Calculated properties

According to LAK on r2SCAN geometries, an O atom (bonded to 1 Ga and 2 Zn; 1.55 Å from the defect) at interstitial H (charge +1; as a hydroxyl; nearest metals Zn at 2.3 Å, Ga at 2.5 Å, In at 2.6 Å, Zn at 2.8 Å and In at 2.9 Å) in InGaZnO4 (amorphous, low density, 5.53 g/cm³) (remark: such values missed their lab check; a learned potential made the glass) has a quadrupole coupling C_Q of ¹⁷O of 2.95 MHz.